Calculated properties

InSbO3(001) in Pnma by DFT-r2SCAN -> VBM depth below vacuum 5.73 eV